Simulation summary

## CH2 adsorbed on Ru(0001) precovered with 2.0 CH2CHCHCH2 per nm², 1.02 nm² cell
rev-vdW-DF2 results
nearest-neighbour C_ads–Ru_surf distance: 2.07 Å
nearest-neighbour H_ads–Ru_surf distance: 1.83 Å
longest C-H bond length in the adsorbate: 1.21 Å